Computed values

DFT (PBE) predicts that LuYSc2O6 in P4/mmm, no. 123 (remark: doubtful: it includes the strain energy of another functional's geometry) has a formation enthalpy of -2.98 eV/atom.